Calculated properties

| Compound | Space group | System | Method | Remark | Result |
|---|---|---|---|---|---|
| V2SiO4 | Fd-3m | - | r²SCAN | - | formation energy -2.62 eV atom⁻¹ |
| CuAu11 | Cmcm | - | r²SCAN | - | calculated density 17.85 g/cc; E_coh 3.44 eV atom⁻¹; density of states at the Fermi level 0.266 per eV per atom |
| InZn₂LiTe₄ | P222₁, orthorhombic | - | r²SCAN+rVV10 | - | cell volume per atom 30.1 Å³ per atom |
| CsTaP₂O₈ | P-3, trigonal | - | r²SCAN+rVV10 | - | formation energy -2.72 eV atom⁻¹ |
| (001)-oriented beta-molybdenum digermanide surface | - | sites: 1 | RPA, on RPBE's structures | - | ΔE_H* (RPA) -0.10 eV; ΔE_S* (RPA) -1.14 eV; ΔΔE_ads(H − S) at the RPA level 1.04 eV |
| (10-14)-oriented Re₃TaZr₂ surface | R-3m, rhombohedral | - | r²SCAN | - | specific surface energy 3.01 J m⁻² |
| Sc₂Y₃Ge₃ | P6₃/mcm, hexagonal | - | r²SCAN | - | shear modulus 61 GPa; Young's modulus of elasticity 146 GPa |
| Nd₈BiO₃₂As₇ | P1, triclinic | - | HSE | 4f levels left out | calculated Eg 3.95 eV |